Calculated properties

| Crystal | Space group | Method | Result |
|---|---|---|---|
| CsKAu2Te2 | P-3m1 | r²SCAN+rVV10 | total solar absorptance of an opaque surface 74 %; visible light transmittance of a 10 nm film 66 %; width of the hyperbolic region 0.00 eV; mean imaginary part of the interband dielectric function from 800 to 2500 nm 6.5 |
| orthorhombic PbPdNa | Fmmm | r2SCAN meta-GGA | average volume per atom 22.3 A^3/atom |
| cubic Ru4CaP12 | Im-3 | r2SCAN meta-GGA | electric field gradient asymmetry η at the phosphorus nucleus 0.76 |
| tetragonal AuNiMg2 | P4/mmm | r2SCAN meta-GGA | R at λ = 450 nm 70 %; R at λ = 550 nm 62 %; R at λ = 633 nm 56 %; R at λ = 650 nm 57 % |